Calculated properties

Formula & Symmetry & Case & Theory & Remark & Result \\
\hline
interstitial H near the HfO$_2$/GaN(0001) interface & - & 0.1 Å into the GaN from interface 2, the N face, (000-1), of GaN against HfO2, bonded to 1 N at charge +1, bonded to 2 Hf at charge -1, Fermi level at the VBM of GaN, against H2 molecules & DFT-r2SCAN & one site in one model; the H stays a proton, with its electrons on the stack's own atoms; not checked against measurements & E$_{form}$(q = 0) 1.12 eV \\
reaction AlH2(iPr-amd)* → AlH2* + iPr-amd* on Al-terminated Ni2Al3(10-11) & - & iPr-amd: N,N'-diisopropylacetamidinate & RPBE//rev-vdW-DF2 & - & activation barrier relative to the adsorbed reactant 0.71 eV; transition-state energy referenced to the vapour-phase reactant 0.51 eV \\
amorphous indium gallium zinc oxide with an atomic ratio of In:Ga:Zn = 5:1:6 & - & O atom (bonded to 3 In and 1 Zn; 3.06 Å from the defect) at an O vacancy holding one H (charge -1; as H on metal; the missing O was bonded to 2 In and 2 Zn; nearest metals Zn at 1.8 Å, In at 1.9 Å, In at 1.9 Å, Zn at 2.5 Å and Zn at 3.1 Å) & DFT-r2SCAN & not checked against measurements; a learned potential made the glass; the structure isn't a minimum in HSE06; metals trap two of the electrons, and in HSE06 such forms are almost never as stable as charge +1; without the cell's charged background, about 0.2 eV higher per unit of positive charge; with the core hole its sign may differ & initial-state contribution to the O 1s binding energy shift from the average over O atoms in the defect-free film 0.42 eV; initial-state oxygen 1s core-electron binding energy minus that of the same atom without the defect 0.06 eV \\
initially bare monoclinic HfO2(-111), then modified (added HF: 0.8 per nm²) & - & recoil ejection of Hf from the surface, kick along the outward normal to the Hf atom, which has 6 Hf-O and 1 Hf-F bonds to the surface and lies 1.71 Å below the highest atom, 1.31 nm² cell at 0 K & r²SCAN molecular dynamics & not checked against measurements; may be off, as the trajectory didn't conserve energy well; it passes close to another atom & E$_{th}$ (Hf ejected as HfFO(OH)) 24.2 eV \\
GaEt3 adsorbed on bare In0.5Ga0.5As(110) & - & undissociated, 0.69 molecules/nm² & ωB97M-V//r²SCAN+rVV10 & the same calculation in r2SCAN+rVV10 missed its lab check; the alloy is an ordered stand-in & electronic adsorption energy ΔE$_{ads}$, exothermic negative -1.37 eV \\
amorphous SiO2 with 4.1 OH per nm² & - & reaction O-H* + O-B(OH)2* → (O)2B(OH)* + H2O (condensation; following O-H* + BCl3 → O-BCl2* + HCl and then O-BCl2* + H2O → O-BCl(OH)* + HCl and then O-BCl(OH)* + H2O → O-B(OH)2* + HCl; the grafted B is bonded to one O of the surface), 1.45 nm² cell & r²SCAN+rVV10 & one patch of a glass that a learned potential made & ZPE contribution to the activation energy -0.10 eV; change in zero-point energy on reaction to the separated products -0.10 eV \\
bond-breaking step HCHO* → CH$_2$* + O* on fluorine-precovered molybdenum (110), 10.7 F nm⁻² & - & surface cell area 1.12 nm² & rev-vdW-DF2 & this method missed its lab check on clean surfaces' barriers; the layer rearranges into a higher form than its reference, and a lower one may exist; the layer has a lower arrangement that the search missed & activation barrier relative to the adsorbed reactant 0.47 eV; reverse activation barrier from the separately adsorbed products 1.91 eV \\
antipolar orthorhombic (Pbca) HfO2 with C on 1.56% of the anion sites and compensating vacancies on 1.56% of the O sites & - & stress-free, Hf32CO62 cell & HSE06 on r²SCAN+rVV10 geometries & not checked against measurements & ΔE relative to the polar Pca2_1 phase -9.0 meV per formula unit \\
Ba-doped polar orthorhombic HfO$_2$ (Pca2₁) with Ba on 6.25% of cation sites and charge-compensating vacancies on 3.12% of O sites & - & (111) film, -2% biaxial strain, Hf$_{30}$Ba$_2$O$_{62}$ SQS cell, single domain, axis 1 = long axis, axis 3 ∥ P (fluorite reference) & DFT-r2SCAN & not checked against measurements & piezoelectric charge constant d$_{33}$,f of a clamped film, perpendicular to the film plane -12.66 pm/V \\
diffusion of the Si vacancy along the coincidence interface of Si-terminated CoSi2(111) with two sheets of graphene & - & matched at 3:7 surface cells, rotated by 10.9°, graphene strained by 0.1% and 0.1% & r²SCAN+rVV10 & the same calculation in r2SCAN missed its lab check; an idealized interface & energy of the defect at the boundary minus that of the same defect in bulk CoSi$_2$ -0.83 eV \\
cubic SrTiO$_3$ (Pm-3m) doped with F on 1.23% of the O sites (6.2×10²⁰ cm⁻³) & - & neutral dopants arranged periodically, fixed undoped r2SCAN cell, without spin-orbit interaction & TASK on r²SCAN geometries & not checked against measurements; forms that distort the whole host were lower & E$_F$ − E$_C$ (undoped host with the same number of electrons in jellium) 0.103 eV \\
bare (111)-oriented bixbyite In$_2$O$_3$ surface & - & etch step *InCl + HCl(g) → *InCl-Cl + H (on 1 O) (HCl splitting its H-Cl bond; once the site has reacted with 1 HCl), 1.78 nm² surface cell & r²SCAN+rVV10 & not checked against measurements & ΔE$_{ads}$ prior to reaction (< 0 when bound) -0.39 eV \\
SiO2 on 4H-SiC(11-20) & - & C atom (bonded to 1 H at 1.09 Å and 3 Si at 1.79 to 1.84 Å; bonded to the added H; 1.0 Å into the 4H-SiC from the interface) at N on C's site with added H (charge 0; 2.1 Å into the 4H-SiC from the interface) in a stack & DFT-HSE06 & one small model of the interface & ground-state intrinsic atomic orbital (IAO) charge on the carbon atom -1.11 e \\
single W adatom on the Cu(100) surface alloy with 25 at.% Zn in the outermost layer & - & - & transition-state theory on RPBE with r²SCAN+rVV10's prefactor & not checked against measurements; the adatom is metastable, as it's lower once it enters or rearranges the surface; functionals disagree on its spin; the added element's arrangement is assumed & surface-diffusion hop rate per path, lowest-barrier direction, 25 °C 0.84 s⁻¹; surface-diffusion hop rate per path, lowest-barrier direction, 100 °C 270 s⁻¹; surface-diffusion hop rate per path, lowest-barrier direction, 250 °C 190000 s⁻¹; surface-diffusion hop rate per path, lowest-barrier direction, 400 °C 7.4e+06 s⁻¹ \\
α-Al2O3 & R-3c & Se on O's site, charge +1, spin 1/2, about C2 symmetry, nucleus: O with 4 Al at 1.87 to 2.01 Å, 2.68 Å from the atom with the most spin, mean of 2 alike & r²SCAN on HSE06 geometries & this charge is never the stable one & ¹⁷O quadrupolar coupling constant C$_Q$ 2.64 MHz; net unpaired spin inside the atomic Voronoi polyhedron 0.049 electrons \\
slab model of the monoclinic HfO$_2$ (111) surface (P21/c, free-standing, 6 cation layers) & - & clean, 1 Si-for-Hf substitution per surface cell of 49 Å², dopants in the outermost cation layer & one-shot HSE06 on r²SCAN+rVV10 orbitals and geometries & the same calculation in r2SCAN+rVV10 missed its lab check & Si segregation energy relative to the slab centre (negative if favourable) -1.871 eV per Si \\
4H-SiC & P63mc & P on Si's site next to vanadium (V, which isn't a vacancy) on Si's site, 4H polytype, charge +1, spin 1/2, on the quasi-cubic site of Si and the quasi-cubic site of Si, about C1 symmetry, nucleus: V with 4 C at 1.95 to 2.00 Å, part of the defect and with the most spin & PBEsol on HSE06 geometries & transition-metal guests' couplings missed their lab check; the orbital term is left out, and may be large & A$_{iso}$(⁵¹V) -57.1 MHz; ⁵¹V anisotropic hyperfine coupling constant b (A$_∥$ = A$_{iso}$ + 2b) -72.4 MHz \\
the reaction TiF4(g) + 7/2 SiCl4(g) + 15/2 H2(g) → TiSi2(s) + SiHF3(g) + 1/2 SiF2(g) + 14 HCl(g) & - & - & ωB97M-V with measured sublimation enthalpies and rev-vdW-DF2's formation energy of the solid & this method missed its lab check & Δ$_r$H(298 K) 9.45 eV \\
interstitial H near the interface of Al2O3 on Ge(001) & - & 0.0 Å into the amorphous Al2O3 from interface 2, the lower (001) face of Ge against Al2O3, bonded to 1 O at charge +1, bonded to 1 Ge at charge -1, Fermi level at the VBM of Ge, against H2 molecules & DFT-HSE06 & one site in one model; not checked against measurements & E$_{form}$(q = +1) -0.71 eV \\
corundum-type gallia & - & phosphorus-for-oxygen substitution, q = +5, off-site relaxation to a geometry resembling P_i + neighboring vacancy & PBEsol (partly with r²SCAN force constants) + T-matrix & not checked against measurements; the defect's scattering is probably a little low; a charged defect's resonance can depend on the cell's size & lowest frequency of resonant phonon scattering, identified from phase shifts, sharp or broad 2.3 THz \\
single adatom of Nb at a step of type A (square microfacet) on Os(0001) & - & - & transition-state theory on PBEsol with r²SCAN+rVV10's prefactor & the same calculation in r2SCAN+rVV10 missed its lab check on barriers & single-path hop rate of a step-attached adatom along the step foot at 25 °C 2.1e-07 s⁻¹; single-path hop rate of a step-attached adatom along the step foot at 100 °C 0.0016 s⁻¹; single-path hop rate of a step-attached adatom along the step foot at 250 °C 44 s⁻¹; single-path hop rate of a step-attached adatom along the step foot at 400 °C 12000 s⁻¹ \\
an extra Y atom in amorphous WSi2 & - & relaxed from the largest voids, mean over sites & DFT-r2SCAN & this method missed its lab check; a learned potential made the glass; other atoms move most in some hops; single hops understate the barrier to diffusion & min E$_m$ (single hop) 1.75 eV; E$_{sol}$(TS) of the lowest-barrier hop, ref. bulk Y 0.60 eV \\
tetragonal strontium titanium oxide & I4/mcm & platinum-for-titanium substitution, charge +1, spin 1/2, about C1 symmetry, nucleus: Ti with 6 O at 1.84 to 2.07 Å, 3.98 Å from the atom with the most spin & DFT-HSE06 & hardly checked against measurements for such a metal; some of the distortion may be the host's own & smallest-magnitude principal value of the ⁴⁷Ti hyperfine tensor 0.62 MHz; principal titanium-47 hyperfine parameter of intermediate magnitude 0.64 MHz; ⁴⁷Ti hyperfine matrix eigenvalue with the largest absolute value 0.72 MHz; core contribution to A$_{iso}$(⁴⁷Ti) -0.23 MHz \\
bixbyite scandium(III) oxide & - & In$_\text{i}$ diffusion, path: the lowest for long-range travel, charge +1 & DFT-r2SCAN & not checked against measurements & migration energy barrier 1.45 eV \\